Relaxed structures from a DFT study of a free-standing 2.41 nm diameter [111] nanowire of Al (Fm-3m); 199 atoms per repeat

They can include metastable forms, forms that only their symmetry keeps from distorting, and reference structures, such as a clean host or a free molecule. Many lattices were held, and may come from another functional.

A wire (199 Al atoms), relaxed in PBEsol:
199
Lattice="6.908 0 0 0 34.5 0 0 -17.25 29.8779" pbc="T F F"
Al 2.401 5.335 3.72
Al 4.642 6.964 3.706
Al 0 8.625 3.667
Al 2.266 10.286 3.706
Al 4.507 11.915 3.72
Al 0.05 6.085 4.918
Al 6.858 11.165 4.918
Al 2.315 7.818 4.982
Al 4.593 9.432 4.982
Al 2.39 2.93 5.075
Al 4.667 4.533 5.092
Al 2.241 12.717 5.092
Al 4.518 14.32 5.075
Al 0.046 3.661 6.341
Al 6.862 13.589 6.341
Al 0 8.625 6.426
Al 2.401 0.554 6.48
Al 4.667 2.143 6.472
Al 2.338 5.387 6.487
Al 4.63 6.994 6.478
Al 2.278 10.256 6.478
Al 4.57 11.863 6.487
Al 2.241 15.107 6.472
Al 4.507 16.696 6.48
Al 0.05 1.216 7.729
Al 6.858 16.034 7.729
Al 0.01 6.148 7.821
Al 2.308 7.808 7.842
Al 4.6 9.442 7.842
Al 6.898 11.102 7.821
Al 4.642 -0.272 7.884
Al 2.338 2.924 7.909
Al 4.632 4.553 7.886
Al 2.276 12.697 7.886
Al 4.57 14.326 7.909
Al 2.266 17.522 7.884
Al 0.01 3.699 9.235
Al 6.898 13.551 9.235
Al 0 -1.136 9.303
Al 2.315 0.406 9.261
Al 4.63 2.113 9.295
Al 2.31 5.364 9.291
Al 4.624 7 9.3
Al 0 8.625 9.275
Al 2.284 10.25 9.3
Al 4.598 11.886 9.291
Al 2.278 15.137 9.295
Al 4.593 16.844 9.261
Al 0 18.386 9.303
Al 4.593 -0.402 10.66
Al 0 1.253 10.683
Al 2.308 2.888 10.683
Al 4.624 4.554 10.712
Al 0.018 6.167 10.682
Al 2.305 7.813 10.695
Al 4.603 9.437 10.695
Al 6.89 11.083 10.682
Al 2.284 12.696 10.712
Al 4.6 14.362 10.683
Al 0 15.997 10.683
Al 2.315 17.652 10.66
Al 2.266 -1.933 10.761
Al 4.642 19.183 10.761
Al 6.858 -1.324 12.128
Al 2.278 0.481 12.121
Al 4.6 2.071 12.098
Al 0 3.72 12.107
Al 2.305 5.356 12.114
Al 4.613 6.995 12.115
Al 0 8.625 12.107
Al 2.295 10.255 12.115
Al 4.603 11.894 12.114
Al 0 13.53 12.107
Al 2.308 15.179 12.098
Al 4.63 16.769 12.121
Al 0.05 18.574 12.128
Al 4.507 -2.736 12.179
Al 2.401 19.986 12.179
Al 4.57 -0.314 13.517
Al 6.898 1.222 13.525
Al 2.284 2.929 13.527
Al 4.603 4.544 13.52
Al 0 6.173 13.523
Al 2.304 7.812 13.53
Al 4.604 9.438 13.53
Al 0 11.077 13.523
Al 2.305 12.706 13.52
Al 4.624 14.321 13.527
Al 0.01 16.028 13.525
Al 2.338 17.564 13.517
Al 2.241 -1.948 13.559
Al 4.667 19.198 13.559
Al 4.518 -2.765 14.939
Al 6.862 -1.303 14.939
Al 2.276 0.481 14.939
Al 4.598 2.104 14.939
Al 6.89 3.71 14.939
Al 2.295 5.364 14.939
Al 4.604 6.999 14.939
Al 0 8.625 14.939
Al 2.304 10.251 14.939
Al 4.613 11.886 14.939
Al 0.018 13.54 14.939
Al 2.31 15.146 14.939
Al 4.632 16.769 14.939
Al 0.046 18.553 14.939
Al 2.39 20.015 14.939
Al 2.241 -1.948 16.319
Al 2.304 7.812 16.348
Al 4.604 9.438 16.348
Al 4.667 19.198 16.319
Al 4.57 -0.314 16.361
Al 6.898 1.222 16.353
Al 2.284 2.929 16.351
Al 4.603 4.544 16.358
Al 0 6.173 16.355
Al 0 11.077 16.355
Al 2.305 12.706 16.358
Al 4.624 14.321 16.351
Al 0.01 16.028 16.353
Al 2.338 17.564 16.361
Al 4.507 -2.736 17.699
Al 2.401 19.986 17.699
Al 6.858 -1.324 17.75
Al 2.278 0.481 17.757
Al 4.6 2.071 17.78
Al 0 3.72 17.771
Al 2.305 5.356 17.764
Al 4.613 6.995 17.763
Al 0 8.625 17.771
Al 2.295 10.255 17.763
Al 4.603 11.894 17.764
Al 0 13.53 17.771
Al 2.308 15.179 17.78
Al 4.63 16.768 17.757
Al 0.05 18.574 17.75
Al 2.266 -1.933 19.117
Al 4.642 19.183 19.117
Al 4.593 -0.402 19.218
Al 0 1.253 19.195
Al 2.308 2.888 19.195
Al 4.624 4.554 19.166
Al 0.018 6.167 19.196
Al 2.305 7.813 19.183
Al 4.603 9.437 19.183
Al 6.89 11.083 19.196
Al 2.284 12.696 19.166
Al 4.6 14.362 19.195
Al 0 15.997 19.195
Al 2.315 17.652 19.218
Al 0 -1.136 20.575
Al 2.315 0.406 20.617
Al 4.63 2.113 20.583
Al 0.01 3.699 20.643
Al 2.31 5.364 20.586
Al 4.624 7 20.578
Al 0 8.625 20.602
Al 2.284 10.25 20.578
Al 4.598 11.886 20.586
Al 6.898 13.551 20.643
Al 2.278 15.137 20.583
Al 4.593 16.844 20.617
Al 0 18.386 20.575
Al 4.642 -0.272 21.994
Al 2.338 2.924 21.969
Al 4.632 4.553 21.992
Al 2.308 7.808 22.036
Al 4.6 9.442 22.036
Al 2.276 12.697 21.992
Al 4.57 14.326 21.969
Al 2.266 17.522 21.994
Al 0.05 1.216 22.149
Al 0.01 6.148 22.057
Al 6.898 11.102 22.057
Al 6.858 16.034 22.149
Al 2.401 0.554 23.398
Al 4.667 2.143 23.406
Al 2.338 5.387 23.391
Al 4.63 6.994 23.4
Al 2.278 10.256 23.4
Al 4.57 11.863 23.391
Al 2.241 15.107 23.406
Al 4.507 16.696 23.398
Al 0.046 3.661 23.537
Al 0 8.625 23.452
Al 6.862 13.589 23.537
Al 2.39 2.93 24.803
Al 4.667 4.533 24.786
Al 2.241 12.717 24.786
Al 4.518 14.32 24.803
Al 2.315 7.818 24.896
Al 4.593 9.432 24.896
Al 0.05 6.085 24.96
Al 6.858 11.165 24.96
Al 2.401 5.335 26.158
Al 4.642 6.964 26.172
Al 0 8.625 26.21
Al 2.266 10.286 26.172
Al 4.507 11.915 26.158

A wire (199 Al atoms), relaxed in r2SCAN:
199
Lattice="6.908 0 0 0 34.5 0 0 -17.25 29.8779" pbc="T F F"
Al 0 8.625 3.737
Al 2.436 5.343 3.775
Al 4.664 6.968 3.771
Al 2.244 10.282 3.771
Al 4.472 11.907 3.775
Al 0.074 6.103 4.974
Al 2.324 7.818 5.032
Al 4.584 9.432 5.032
Al 6.834 11.147 4.974
Al 2.432 2.96 5.127
Al 4.476 14.29 5.127
Al 4.695 4.562 5.153
Al 2.213 12.689 5.153
Al 0.068 3.691 6.393
Al 6.84 13.559 6.393
Al 2.436 0.598 6.514
Al 4.695 2.182 6.527
Al 2.356 5.399 6.523
Al 4.638 7.003 6.521
Al 0 8.625 6.471
Al 2.27 10.247 6.521
Al 4.552 11.852 6.523
Al 2.213 15.068 6.527
Al 4.472 16.652 6.514
Al 0.074 1.256 7.772
Al 6.834 15.994 7.772
Al 4.664 -0.218 7.92
Al 2.357 2.95 7.937
Al 4.65 4.574 7.922
Al 0.025 6.161 7.853
Al 2.314 7.81 7.874
Al 4.594 9.44 7.874
Al 6.883 11.089 7.853
Al 2.258 12.676 7.922
Al 4.552 14.3 7.937
Al 2.244 17.469 7.92
Al 0 -1.076 9.338
Al 2.324 0.449 9.287
Al 4.638 2.145 9.325
Al 0.025 3.721 9.262
Al 2.324 5.378 9.315
Al 4.632 7.006 9.324
Al 0 8.625 9.299
Al 2.276 10.244 9.324
Al 4.584 11.872 9.315
Al 6.883 13.529 9.262
Al 2.27 15.105 9.325
Al 4.584 16.801 9.287
Al 0 18.326 9.338
Al 4.584 -0.358 10.684
Al 0 1.291 10.705
Al 2.314 2.914 10.701
Al 4.632 4.572 10.729
Al 0.025 6.176 10.698
Al 2.307 7.815 10.709
Al 4.601 9.435 10.709
Al 6.883 11.074 10.698
Al 2.276 12.678 10.729
Al 4.594 14.336 10.701
Al 0 15.959 10.705
Al 2.324 17.608 10.684
Al 2.244 -1.876 10.79
Al 4.664 19.126 10.79
Al 6.834 -1.266 12.141
Al 2.27 0.524 12.134
Al 4.594 2.099 12.112
Al 0 3.741 12.119
Al 2.307 5.367 12.122
Al 4.616 7 12.125
Al 0 8.625 12.116
Al 2.292 10.25 12.125
Al 4.601 11.883 12.122
Al 0 13.509 12.119
Al 2.314 15.151 12.112
Al 4.638 16.726 12.134
Al 0.074 18.516 12.141
Al 4.472 -2.684 12.199
Al 2.436 19.935 12.2
Al 4.552 -0.277 13.525
Al 6.883 1.257 13.53
Al 2.276 2.952 13.534
Al 4.601 4.557 13.526
Al 0 6.181 13.528
Al 2.304 7.814 13.534
Al 4.604 9.436 13.534
Al 0 11.069 13.528
Al 2.307 12.693 13.526
Al 4.632 14.298 13.534
Al 0.025 15.993 13.53
Al 2.356 17.527 13.525
Al 2.213 -1.882 13.565
Al 4.695 19.132 13.565
Al 4.476 -2.705 14.939
Al 6.84 -1.243 14.939
Al 2.258 0.523 14.939
Al 4.584 2.131 14.939
Al 6.883 3.728 14.939
Al 2.292 5.375 14.939
Al 4.604 7.002 14.939
Al 0 8.625 14.939
Al 2.304 10.248 14.939
Al 4.616 11.875 14.939
Al 0.025 13.522 14.939
Al 2.324 15.119 14.939
Al 4.65 16.727 14.939
Al 0.068 18.493 14.939
Al 2.432 19.955 14.939
Al 2.213 -1.882 16.313
Al 6.883 1.257 16.348
Al 2.276 2.952 16.344
Al 2.304 7.814 16.344
Al 4.604 9.436 16.344
Al 4.632 14.298 16.344
Al 0.025 15.993 16.348
Al 4.695 19.132 16.313
Al 4.552 -0.277 16.353
Al 4.601 4.557 16.352
Al 0 6.181 16.35
Al 0 11.069 16.35
Al 2.307 12.693 16.352
Al 2.356 17.527 16.353
Al 4.472 -2.685 17.678
Al 6.834 -1.266 17.737
Al 2.27 0.524 17.744
Al 4.638 16.726 17.744
Al 0.074 18.516 17.737
Al 2.436 19.934 17.678
Al 4.594 2.099 17.766
Al 0 3.741 17.759
Al 2.307 5.367 17.756
Al 4.616 7 17.753
Al 0 8.625 17.761
Al 2.292 10.25 17.753
Al 4.601 11.883 17.755
Al 0 13.509 17.759
Al 2.314 15.151 17.766
Al 2.244 -1.876 19.088
Al 4.632 4.572 19.149
Al 2.276 12.678 19.149
Al 4.664 19.126 19.088
Al 4.584 -0.358 19.194
Al 0 1.291 19.173
Al 2.314 2.914 19.177
Al 0.025 6.176 19.18
Al 2.307 7.815 19.169
Al 4.601 9.435 19.169
Al 6.883 11.074 19.18
Al 4.594 14.336 19.177
Al 0 15.959 19.173
Al 2.324 17.608 19.194
Al 0 -1.076 20.54
Al 0 18.326 20.54
Al 2.324 0.449 20.591
Al 4.638 2.145 20.552
Al 0.025 3.721 20.616
Al 2.324 5.378 20.563
Al 4.632 7.006 20.554
Al 0 8.625 20.578
Al 2.276 10.244 20.554
Al 4.584 11.872 20.563
Al 6.883 13.529 20.616
Al 2.27 15.105 20.552
Al 4.584 16.801 20.591
Al 2.356 2.95 21.941
Al 4.552 14.3 21.941
Al 4.664 -0.218 21.958
Al 4.65 4.574 21.956
Al 0.025 6.161 22.024
Al 2.314 7.81 22.004
Al 4.594 9.44 22.004
Al 6.883 11.089 22.024
Al 2.258 12.676 21.956
Al 2.244 17.468 21.958
Al 0.074 1.256 22.106
Al 6.834 15.994 22.106
Al 2.436 0.598 23.363
Al 4.695 2.182 23.351
Al 2.357 5.398 23.355
Al 4.638 7.003 23.357
Al 0 8.625 23.407
Al 2.27 10.247 23.357
Al 4.552 11.851 23.355
Al 2.213 15.068 23.351
Al 4.472 16.652 23.363
Al 0.068 3.691 23.484
Al 6.84 13.559 23.484
Al 4.695 4.561 24.725
Al 2.213 12.688 24.725
Al 2.432 2.96 24.751
Al 2.324 7.818 24.846
Al 4.584 9.432 24.846
Al 4.476 14.29 24.751
Al 0.074 6.103 24.904
Al 6.834 11.147 24.904
Al 2.436 5.343 26.103
Al 4.664 6.968 26.107
Al 0 8.625 26.141
Al 2.244 10.282 26.107
Al 4.472 11.907 26.103
